SevenNet-0 (machine-learned potential) run on Au1 Ga1 Se1 Te1 in #160 (remark: without LO-TO splitting) finished: highest phonon wavenumber at q = 0 (without LO–TO splitting) = 229 cm^-1
MACE-MPA-0+D3(BJ) (machine-learned potential) run on hexagonal mercury oxide, under biaxial strain of -1.5% in the (0001) plane finished: energy relative to the unstrained structure = 1.543 meV/atom, direction-averaged in-plane stress σip (positive for tension) = -1.004 GPa
PBE+D3(BJ) run on Se1 Te1 Zr1 in #156 finished: DOS within ~0.2 eV of EF = 0.255 states/eV per atom, mean Fermi velocity ⟨vF⟩ = 4.216 10⁵ m/s, Hill-averaged shear modulus GH = 23.74 GPa, aggregate Young's modulus Y (VRH) = 57.20 GPa, elastic stiffness constant C11 = 81.90 GPa, elastic stiffness constant C12 = 16.22 GPa
LDA run on V3Fe3Co2 intermetallic in #115, under biaxial strain of -0.5% in the (001) plane finished: volume = 10.9 Å³ per atom